DFT results

Q: What does HSE give for PbMgGe2O6 (space group R-3)?
A: The calculated smallest valence-to-conduction band separation at the same k-point is 4.79 eV.

Task: estimate the r²SCAN result for Eu3SiO (space group Pm-3m).
Answer: crystallographic density Dx 7.10 g/cm3, signed distance to the hull of all other phases (positive above) 14 meV per atom, atomisation energy per atom 4.35 eV atom⁻¹ and DOS at EF 0.50 per eV per atom

Q: What does PBEsol against the same mixture give for tetragonal Al3B2P3O12(PO4)2 (space group I-4) (compare: mixture)?
A: The ΔE vs. competing-phase mixture (PBEsol) is 23 meV per atom.

Q: What does r²SCAN give for tetragonal PtZnGa (space group P42/mmc)?
A: The bulk modulus B0 is 128 GPa.

Task: estimate the r²SCAN result for tetragonal Au3Al4 (space group I4/mmm).
Answer: net magnetization 0.00 μB/atom

Q: What does r²SCAN give for PbGeTeO6 (space group P312)?
A: The crystallographic density Dx is 6.77 g/cm3, the signed distance to the hull of all other phases (positive above) is -36 meV per atom and the atomisation energy per atom is 4.33 eV atom⁻¹.

Task: estimate the r²SCAN result for tetragonal GeSi2O6 (space group I-42d).
Answer: V/N 15.1 Å³/atom

Task: estimate the r²SCAN+U result for orthorhombic FeHPO3 (ferrous phosphite) (space group Pnma).
Answer: crystallographic density Dx 3.80 g/cm3 and signed distance to the hull of all other phases (positive above) 15 meV per atom

Q: What does r²SCAN give for tetragonal K3Cu4F12 (space group I4mm)?
A: The max. atomic moment is 1.07 μB, the saturation magnetization is 0.02 T, the magnitude of the spin polarisation P at the Fermi energy is 55 % and the energy of the lowest non-ferromagnetic order relative to the ferromagnetic state is -12 meV per magnetic atom.

Q: What does r²SCAN+rVV10 give for Cr3TeBr7 (space group P3m1)?
A: The calculated difference between the minimum direct gap and the fundamental band gap of the freestanding monolayer is 0.19 eV, the IP of the freestanding monolayer is 6.63 eV, the vacuum-level shift from one side of a freestanding layer to the other is 0.08 eV, the calculated ΔEg (free-standing 1L − bulk) is 0.20 eV and the 2D magnetization M2D of a freestanding layer is 19.0 μB per nm².

Q: What does r²SCAN give for orthorhombic LaPtIn2 (space group Cmcm)?
A: The bulk modulus B0 is 85 GPa.

Q: What does r²SCAN+U give for monoclinic Li3MnCl6 (space group C2/m)?
A: The crystallographic density Dx is 2.36 g/cm3 and the signed distance to the hull of all other phases (positive above) is 50 meV per atom.